First-principles data

formula  space group  case  theory  remark  result
YNiAl5  P4/mmm  Sc substituting for Y, 1 in 4  HSE06  -  mean density of states in a window of roughly ±0.4 eV centred on E_F 0.267 states/eV per atom
BaSrNb4O12  P2/m  -  PBEsol  doubtful: the cell and its end members may not have kept one structure  ΔE_mix vs. Pbam BaNb2O6 and Pbam SrNb2O6 4.134 meV per atom
MnFe4Pt3Ni4  Pmmm, No. 47  -  r2SCAN+rVV10  -  mean density of states in a window of roughly ±0.4 eV centred on E_F 0.590 states/eV per atom; degree of spin polarisation around E_F -54.29 %; largest local magnetic moment (spin contribution) 3.904 μB
SrPdZn  Pnma, No. 62  -  r2SCAN  -  Debye temperature derived from elastic moduli 222.5 K
Rb2H2SeO2Cl4  Cmc21, No. 36  F_O defect (3-fold site), 1 out of 8  PBEsol  -  substitutional energy -0.05 eV
MgTe  R-3m, No. 166  free-standing 2D crystal, layer count 3  r2SCAN+D3(BJ)  -  cleaving energy 0.22 J/m2
LiZrPtGa  F-43m, No. 216  -  PET-OMAD-S+D3(BJ) (machine-learned potential)  -  isotropic shear modulus μ (Hill approximation) 62.29 GPa; Hill-averaged Young's modulus 164.0 GPa; single-crystal elastic constant C11 190.5 GPa; single-crystal elastic constant C12 127.9 GPa; single-crystal elastic constant C44 98.51 GPa; Poisson's ratio (Voigt–Reuss–Hill average) 0.316
Ba2GaBi5  I4mm, No. 107  neutral V_Ga defect, 32 atoms per supercell, pure elements as reference  r2SCAN  doubtful: it includes the strain energy of another functional's geometry  energy of formation -0.11 eV
MnFe2Pt  I4/mmm, No. 139  -  HSE12s  not the ground state  net magnetization 2.68 Bohr magnetons per atom
full-Heusler ScPd2Pb(110) surface  -  d_slab = 4.7 Å  r2SCAN+rVV10  -  mean density of states in a window of roughly ±0.2 eV centred on E_F 0.573 states/eV per atom
InPS2Se2  P1, No. 1  Zn_In defect, 1 out of 6  HSE06  -  theoretical max. energy gap near E_F 2.845 eV; theoretical occupied-unoccupied gap 0.000 eV
Y2Sc3AlN6  C2  Hf substituting for Sc (site 2 of 3), 1 in 9  r2SCAN  doubtful  substitutional energy -0.15 eV
B6C  R-3m  Ga substituting for C, 12.5% Ga  r2SCAN  -  mean density of states in a window of roughly ±0.4 eV centred on E_F 0.068 states/eV per atom
MgZn3Te4  -  (11-20) film, about 11 Å thick, with S for the outermost Te  HSE06  -  theoretical minimum direct band gap 2.947 eV
TaTi2C3  P-3m1  (10-10) surface, 10.7 Å film  HSEsol  -  theoretical bandgap 0.00 eV
Co5Pt2  C2/m  -  EAM (force field)  without LO-TO splitting  top zone-centre optical mode 261 1/cm